DFT results

When MgHg₄Se₃Te₂ [No. 160] is calculated with PET-OMat-S (machine-learned potential), the elastic constant C44 is 11.27 GPa, the Poisson's ratio (Hill average) is 0.340, the longitudinal speed of sound in a polycrystal is 2.874 km/s, the transverse speed of sound in a polycrystal is 1.416 km/s and the elastic Debye temperature is 148.4 K.